Compound, Symmetry, Method, Shear modulus [GPa], Young's modulus [GPa], observed
AgAlSSe, "Cc, monoclinic", r2SCAN meta-GGA, 19, 52, -
GeLa₂Pt, "P2₁/m, monoclinic", r2SCAN meta-GGA, 27, 72, -
Cu2HgSiTe3S, Cm, r2SCAN meta-GGA, 24, 64, -
ZnAlPS, R3m, DFT (PBEsol), 40, 104, -
MnOSbSm, "P4/nmm, tetragonal", r2SCAN meta-GGA, 37, 93, -
Ta3Nb2B6, Cmmm, r2SCAN meta-GGA, 224, 536, -
Ge₂NiY₃, "Pnma, orthorhombic", r²SCAN+rVV10, 50, 126, -
Gd2Si2O7, P21/c, r2SCAN meta-GGA, 54, 139, -
As₂CuSb, "I-42d, tetragonal", r2SCAN meta-GGA, 31, 80, -
LiMnTiO4, Imma, r²SCAN+U, 68, 173, -
Fe₂O₉S₂, "Cmce, orthorhombic", r²SCAN+U, 28, 70, -
Ta3Mo3N4, P4mm, r²SCAN+rVV10, 185, 469, -
perovskite LaN₃W, -, r²SCAN+rVV10, 60, 163, -
AsGaPd₅, "P4/mmm, tetragonal", r2SCAN meta-GGA, 65, 173, -
Mg₄Sc₅, "I4/mmm, tetragonal", r2SCAN meta-GGA, 28, 70, -
Li₃MgZn, "R3m, rhombohedral", r2SCAN meta-GGA, 13, 34, -
BaNb₂O₆Ti₂, "I4/mmm, tetragonal", r2SCAN meta-GGA, 106, 266, -
ThY₂, "R-3m, rhombohedral", r2SCAN meta-GGA, 32, 78, -
calcite CCaO₃, "R-3c, rhombohedral", r²SCAN+rVV10, 34, 90, "shear modulus = 30.6 GPa (calcite), Young's modulus = 85 GPa (calcite)"
Sc2HfN3, Immm, DFT (PBEsol), 183, 438, -
AsGe₃Rh₄, "Pm, monoclinic", r2SCAN meta-GGA, 80, 209, -
F₆HgMg₂, "P4₂/mnm, tetragonal", r2SCAN meta-GGA, 30, 82, -
Cs3BAsP, Cc, r2SCAN meta-GGA, 7, 17, -
Sc2Co, I4/mcm, r2SCAN meta-GGA, 12, 35, -